## HfOS in No. 198
PBEsol results
volume: 15.1 Å³ per atom

## GeSiN<sub>2</sub>O in No. 4, +0.75% isotropic strain within the (100) plane
PBE results
lattice constant a: 5.396 Å
lattice constant b: 5.066 Å
lattice constant c: 5.469 Å
density: 3.602 g/cm³
mean distance to the nearest neighbour: 1.710 Å
shortest distance from Si to its first shell of neighbours: 1.641 Å

## Be15Ta6Ni8 in Fm-3m
PBE results
formation energy: -0.41 eV per atom

## SnW2O8 in Cmmm
CHGNet 0.3.0 (machine-learned potential) results
volume: 12.2 Å³ per atom

## SbGaSe<sub>2</sub>Te in No. 6, under uniaxial strain of +4.5% in the [100] direction
r²SCAN+D4 results
theoretical band gap: 0.00 eV

## ordered Ga<sub>0.75</sub>Al<sub>0.25</sub>N in No. 156, -0.5% isotropic strain within the (10-10) plane
PBEsol results
hole mass (harmonic mean over directions): 0.559 m_e
energy relative to the unstrained cell: 0.696 meV/atom
mean in-plane stress, positive in tension: -1.968 GPa

## ordered Ba<sub>2</sub>Mg<sub>0.5</sub>Zn<sub>0.5</sub>As<sub>2</sub> in No. 23
PBE results
longest distance from As to its first shell of neighbours: 2.694 Å

## InGa<sub>2</sub>Al<sub>3</sub>As<sub>6</sub> in No. 6
PBEsol results
lowest optical phonon at the zone centre (negative if imaginary): 44.72 cm⁻¹